crystal	case	functional	remark	log10 of the desorption rate constant in s⁻¹ (200 °C)	log10 of the desorption rate constant in s⁻¹ (300 °C)	log10 of the desorption rate constant in s⁻¹ (400 °C)
HCHO adsorbed on Si-terminated Mo5Si3(110)	-	detailed balance with unit sticking on rev-vdW-DF2	this method missed its lab check on binding energies	-1.6	1.8	4.1
BH2Cl on W(110)	-	detailed balance with unit sticking on rev-vdW-DF2	this method missed its lab check on binding energies	-12.7	-7.5	-3.9
SiF2 on Si-terminated Mo3Si(110)	-	detailed balance with unit sticking on rev-vdW-DF2	this method missed its lab check on binding energies	-3.2	0.3	2.6
Al(N(CH3)2)3 adsorbed on Al/Ir-terminated IrAl(110)	-	detailed balance with unit sticking on RPBE//rev-vdW-DF2	the same calculation in rev-vdW-DF2 missed its lab check on binding energies	8.3	10.2	11.5
CH(SiI3)CHCHCHCH ring adsorbed on Co/Si-terminated CoSi(100)	-	detailed balance with unit sticking on rev-vdW-DF2	this method missed its lab check on binding energies	-4.7	-0.5	2.4
Al(CH3CH(CH2)CH3)2F* on CoAl(110) with mixed Al/Co termination	-	detailed balance with unit sticking on rev-vdW-DF2	this method missed its lab check on binding energies; some starts fell apart, so it may be short-lived	-1.8	1.9	4.5
Ti(N(CH3)2)2Cl2 adsorbed on Al-terminated γ-TiAl(110)	-	detailed balance with unit sticking on r2SCAN+rVV10//rev-vdW-DF2	the same calculation in rev-vdW-DF2 missed its lab check on binding energies; the slab's lower magnetic state isn't used	-3.9	0.5	3.6
surface-bound CH3F on aluminum-terminated θ-CuAl2(001)	-	detailed balance with unit sticking on rev-vdW-DF2	this method missed its lab check on binding energies	12.3	12.6	12.7
SiBr2Cl2 on Si-terminated tetragonal MoSi2(112)	-	detailed balance with unit sticking on optB88-vdW//rev-vdW-DF2	the same calculation in rev-vdW-DF2 missed its lab check on binding energies	11.2	12.1	12.7
O3 on Pt(111)	-	detailed balance with unit sticking on r2SCAN+rVV10//rev-vdW-DF2	the same calculation in rev-vdW-DF2 missed its lab check on binding energies	-7.0	-3.0	-0.1
CH3OH on Al-terminated Al3Ti(110)	-	detailed balance with unit sticking on r2SCAN+rVV10//rev-vdW-DF2	the same calculation in rev-vdW-DF2 missed its lab check on binding energies	8.4	9.7	10.5
MoOBr4 on Mo(321)	-	detailed balance with unit sticking on r2SCAN+rVV10//rev-vdW-DF2	the same calculation in rev-vdW-DF2 missed its lab check on binding energies; some starts fell apart, so it may be short-lived	-60.0	-46.5	-37.1
adsorbed HN(CH3)2 on Ni/Si-terminated NiSi(111)	-	detailed balance with unit sticking on RPBE//rev-vdW-DF2	the same calculation in rev-vdW-DF2 missed its lab check on binding energies	10.6	11.7	12.4
adsorbed AlCl2I on Al/Rh-terminated RhAl(110)	-	detailed balance with unit sticking on RPBE//rev-vdW-DF2	the same calculation in rev-vdW-DF2 missed its lab check on binding energies; a pose with a barely broken bond is lower; some starts fell apart, so it may be short-lived	4.2	6.3	7.8
AlH2(acac) adsorbed on Al-terminated RuAl(100)	acac: acetylacetonate	detailed balance with unit sticking on rev-vdW-DF2	this method missed its lab check on binding energies	-10.4	-5.0	-1.2
HN(CH3)2 on Ni(111)	-	detailed balance with unit sticking on r2SCAN+rVV10//rev-vdW-DF2	the same calculation in rev-vdW-DF2 missed its lab check on binding energies	3.9	6.1	7.6